{"formula": "intermetallic Mo2WPt6Cu3", "sg": "Cmmm", "xc": "HISS", "calculated band-gap energy [eV]": 0.00}
{"formula": "C10H8Cl2CuI2N2", "sg": "P-1", "case": "+1.5% uniaxial strain along [100]", "xc": "HSEsol", "net magnetization [μ_B/atom]": 0.04}
{"formula": "Ga3Cu3SeS5", "sg": "P31m", "xc": "PET-OMat-S (machine-learned potential)", "cell volume per atom [Å³ per atom]": 18.0}
{"formula": "NaLiGe2Cl6", "sg": "R3", "xc": "PBEsol", "incompressibility [GPa]": 9}
{"formula": "Ta5NbMo6", "sg": "Immm", "case": "-4.5% biaxial strain in the (100) plane", "xc": "MVS", "DOS within ~0.4 eV of E_F [states/eV per atom]": 0.644}
{"formula": "lead cadmium selenide (Pb3CdSe4)", "sg": "Amm2", "case": "at 2 GPa", "xc": "r²SCAN+rVV10", "a [Å]": 8.636, "cell length b [Å]": 4.100, "length of lattice vector c [Å]": 11.83, "mass density [g/cc]": 8.321, "average nearest-neighbour interatomic distance [Å]": 2.794, "smallest first-neighbour distance of selenium [Å]": 2.664}
{"formula": "K2Li4SbAs", "sg": "Pmm2", "case": "+2.25% biaxial strain in the (001) plane, other dimensions held", "xc": "PBEsol", "median energy of optical transitions [eV]": 3.290, "E_strained − E_unstrained [meV/atom]": 3.962, "average in-plane normal stress (+ tensile, − compressive) [GPa]": 1.167}
{"formula": "ruthenium cobalt nickel silicide (RuCoNi2Si8)", "sg": "R-3m", "xc": "vdW-DF2", "remark": "doubtful: it includes the strain energy of another functional's geometry", "ΔE_f [eV per atom]": 0.00}
{"formula": "SrAu2GaAl", "sg": "I-4m2", "xc": "r2SCAN", "mass density [g/cc]": 8.905, "average nearest-neighbour interatomic distance [Å]": 2.756, "a [Å]": 4.374, "length of lattice vector c [Å]": 11.27, "average Au-site bond length (5 nearest neighbors) [Å]": 2.644}
{"formula": "intermetallic Sr4Ag3Ga", "sg": "Pmm2", "case": "on the lattice of Sr4Zn3Ga", "xc": "PBEsol", "incompressibility [GPa]": 34}
{"formula": "SnPb5S2Se4", "sg": "C2/m", "xc": "r2SCAN", "remark": "doubtful", "harmonic mean of the directional hole effective masses [mₑ]": 0.128}
{"formula": "Cs2ReF6 (cesium hexafluororhenate(IV))", "sg": "P-3m1", "case": "+1.5% biaxial strain in the (0001) plane", "xc": "B3LYP", "largest atomic spin magnetic moment [μ_B]": 1.552}
{"formula": "GdAsO4 (gadolinium(III) arsenate)", "sg": "I41/a", "xc": "HSE06", "ΔE_f [eV per atom]": -2.44}
{"formula": "chromium gallium carbide MAX phase", "xc": "BLYP", "cell volume per atom [Å³ per atom]": 11.7}
{"formula": "nickel selenide (Ni2Se3)", "sg": "R-3m", "xc": "rVV10", "cell volume per atom [Å³ per atom]": 18.0}
{"formula": "Ta4AlW5", "sg": "P4/mmm", "case": "-2.4% biaxial strain in the (100) plane", "xc": "HSE06", "cell volume per atom [Å³ per atom]": 16.1}
{"formula": "Ti4MoGeSi2", "sg": "Imm2", "xc": "r2SCAN", "cell volume per atom [Å³ per atom]": 15.1}
{"formula": "aluminum titanium carbide (Al4Ti3C6)", "sg": "R-3m", "xc": "OFR2", "remark": "doubtful: it includes the strain energy of another functional's geometry", "ΔE_f [eV per atom]": -0.52}
{"formula": "Zr2SnS4Te2", "sg": "Cm", "xc": "rVV10", "ΔE_f [eV per atom]": -0.98}
{"formula": "hafnium zirconium palladium germanide (Hf3ZrPd4Ge4)", "sg": "Cm", "case": "-0.5% uniaxial strain along [100]", "xc": "PBEsol", "cell volume per atom [Å³ per atom]": 17.1}
{"formula": "CO2-III", "sg": "Cmce", "case": "+2.25% biaxial strain in the (010) plane", "xc": "HSE06+D3", "longest center-to-vertex distance in the C coordination polyhedron [Å]": 1.162, "strain along the (010) plane normal [%]": -1.626}
{"formula": "In3Al2P3As2", "sg": "R3m", "case": "at 1 GPa", "xc": "r2SCAN", "harmonic mean of the directional hole effective masses [mₑ]": 0.235}
{"formula": "silver palladium oxide (Ag2PdO2)", "sg": "Immm", "case": "-2% biaxial strain in the (010) plane", "xc": "PBEsol", "remark": "without LO-TO splitting", "highest-frequency Γ mode without LO–TO splitting [cm-1]": 490}
{"formula": "intermetallic Ti7Pb4", "sg": "R-3m", "xc": "PBEsol", "mass density [g/cc]": 9.133, "average nearest-neighbour interatomic distance [Å]": 2.784, "a [Å]": 5.711, "length of lattice vector c [Å]": 22.48, "average distance from the Pb site to the atoms in its nearest-neighbour shell [Å]": 2.889}
{"formula": "Mn4CdGaC2", "sg": "P-6m2", "xc": "MACE-MPA-0 (machine-learned potential)", "incompressibility [GPa]": 104}
{"formula": "NaBiS2 (sodium bismuth disulfide)", "sg": "P4/mmm", "xc": "PBEsol+D3(BJ)", "remark": "doubtful: it includes the strain energy of another functional's geometry", "E − E(I41/amd ordering) [meV/atom]": 68.95}
{"formula": "intermetallic TaPd7", "sg": "I4/mmm", "xc": "HSE06", "calculated band-gap energy [eV]": 0.00}
{"formula": "SbCl5 (antimony(V) chloride)", "sg": "P21/c", "case": "at 2 GPa", "xc": "vdW-DF3-opt2", "harmonic mean of the directional hole effective masses [mₑ]": 2.035}
{"formula": "monoclinic tetrabromomethane", "sg": "C2/c", "case": "at 8 GPa", "xc": "rVV10", "remark": "without LO-TO splitting", "highest-frequency Γ mode without LO–TO splitting [cm-1]": 631}
{"formula": "cesium lanthanum indium chloride (CsLaIn2Cl6)", "sg": "R3", "xc": "B3PW91", "calculated minimum direct energy gap [eV]": 5.104}
{"formula": "zirconium tin sulfide (ZrSn2S6)", "sg": "P-31m", "case": "P-31m order with 33% unlike pairs", "xc": "rev-vdW-DF2", "cell volume per atom [Å³ per atom]": 22.9}
{"formula": "CuAu-ordered InGaSb2", "xc": "r2SCAN", "cell volume per atom [Å³ per atom]": 32.0}